Computed values

1. cubic magnesium zirconium titanium oxide Mg₂ZrTiO₆ [#225]: GGA-PBEsol (remark: doubtful) mean electronic dielectric constant ε_∞ 5.670, orientationally averaged refractive index in the long-wavelength limit 2.381
2. TiSiC2 [R3m], on the lattice of ZrSiC2: GGA-PBEsol (remark: doubtful) mean electronic dielectric constant ε_∞ 13.55, orientationally averaged refractive index in the long-wavelength limit 3.682